Calculated properties

1. SrAu5 in P6/mmm, +1.5% uniaxial strain along [0001], other dimensions held: PBE ⟨dNN⟩ 2.933 Å, minimum first-shell coordination distance d_min of Sr 3.285 Å, distance from strontium to the furthest atom in its first coordination sphere 3.707 Å
2. monoclinic Co₄Ge₇Si in C2, #5, -0.75% [100] uniaxial strain: PBE volume per atom 14.3 A^3/atom
3. tetragonal Ge₂TeSe in P4/mmm, #123: rev-vdW-DF2 elastic modulus C44 26.11 GPa, Poisson's ratio from the Hill-averaged bulk and shear moduli 0.191, polycrystalline longitudinal elastic wave velocity vl 4.317 km s⁻¹, polycrystalline shear wave velocity 2.668 km s⁻¹, elastic-constant Debye temperature TD 300.7 K
4. rhombohedral SrTiNi₂P₂ in R3m, #160: PET-OMat-S (machine-learned potential) (remark: without LO-TO splitting) ω_max(Γ) 332 cm-1
5. Pb3ZrTi2O9 in P4mm, -3% biaxial strain in the (001) plane: SevenNet-l3i5 (machine-learned potential) (remark: doubtful: it relaxed to a cell whose proportions differ from the given one's by over 8%) energy difference ΔE with respect to the unstrained lattice 10.69 meV per atom, average of the two in-plane principal stresses (tension taken as positive) -4.163 GPa
6. cubic TaC: LDA volumetric mass density 14.79 g cm⁻³, ⟨dNN⟩ 2.212 Å, a 4.425 Å, average distance from the Ta site to its 6 nearest neighbors 2.212 Å; vs measured: density = 14.3 g/cm³ (298 K), a = 4.469 Å (cubic, reaction layer in SiC/Ta/SiC diffusion-bonded joint, X-ray diffraction)
7. hexagonal CdZnPF in P6̄m2, #187: PW91 DOS within ~0.2 eV of EF 0.076 states/eV per atom
8. hexagonal NdVGe₃ in P6₃/mmc, #194: PBE (remark: 4f levels left out) calculated k-mesh bandgap (can be wider than the actual bandgap, values under 0.1 eV given as 0) 0.00 eV
9. orthorhombic SrPbZr₂O₆ in Pmm2, #25: PBE volume per atom 14.8 A^3/atom
10. cubic Sn₃Si₅ in P4̄3m, #215, -1.2% [111] uniaxial strain: MACE-MPA-0 (machine-learned potential) volume per atom 25.6 A^3/atom
11. In3NPAs in P3m1: LDA DOS within ~0.2 eV of EF 0.114 states/eV per atom
12. Mo3ReS4Se4 in P3m1: GFN1-xTB (tight binding) (remark: doubtful: it relaxed to a cell whose proportions differ from the given one's by over 8%) volume per atom 18.7 A^3/atom
13. tetragonal Li₂SrTa₂Te₇ in I4/mmm, #139: r2SCAN ΔHf -0.55 eV per atom
14. rhombohedral Cd₅S₃Se₂ in R3m, #160, (0001) in-plane biaxial strain of -1%: revTPSS calculated minimum direct energy gap 0.839 eV
15. triclinic Zn₄S₂SeTe in P1, #1: HSE03 calculated VBM–CBM gap 1.71 eV
16. tetragonal BaCa₂PbSe in P4/mmm, #123: MACE-MPA-0 (machine-learned potential) ΔHf -0.90 eV per atom